DFT results

PET-MAD-S 1.6 (machine-learned potential) predicts that a neutral selenium-on-sulfur antisite (site 2 of 3) in monoclinic Pb$_7$SnS$_4$Se$_4$ in P2/m, #10 (32-atom host supercell, chemical potentials taken from the elemental phases) has a defect formation enthalpy ΔH$_f$ of -0.03 eV.